DFT results

With r²SCAN, we obtain for the calcium bismuth tantalum oxide CaBi2Ta2O9 [Cmc2_1] a B_0 of 83 GPa.
With GGA-PBEsol, we obtain for LiIn [Fd-3m] a B_0 of 38 GPa. When it is measured, the bulk modulus is 47 GPa.